4H-silicon carbide in P6_3mc, H–C complex (H_i–C_i), 4H host, defect of charge -1 at the C site having 4 Si atoms between 1.88 and 1.90 Å away
functional: DFT (r2SCAN)
remark: such values missed their lab check
initial-state C 1s binding-energy shift from the perfect crystal (one atom 0.5 Å from the defect's centre): -1.15 eV
initial-state C 1s binding-energy shift from the perfect crystal (one atom 1.7 Å from the defect's centre): -1.40 eV
initial-state C 1s binding-energy shift from the perfect crystal (one atom 2.2 Å from the defect's centre): -0.68 eV
initial-state C 1s binding-energy shift from the perfect crystal (one atom 2.4 Å from the defect's centre): -0.76 eV
initial-state C 1s binding-energy shift from the perfect crystal (one atom 2.6 Å from the defect's centre): -0.22 eV
initial-state C 1s binding-energy shift from the perfect crystal (one atom 2.9 Å from the defect's centre): -0.44 eV